[r²SCAN+SOC] SrAg4Zn [P-6m2, hexagonal]: average volume per atom = 21.1 Å³ per atom
[DFT-r2SCAN] Ni2ZnPb4 [C2/m, monoclinic]: average volume per atom = 21.9 Å³ per atom
[mBEEF] Hf3B2 [P4/mbm, tetragonal]: average volume per atom = 14.1 Å³ per atom
[EAM (force field)] Pd3Pt3CoAl2 [Cm, monoclinic] (remark: doubtful: it relaxed to a cell whose proportions differ from the given one's by over 8%): average volume per atom = 14.5 Å³ per atom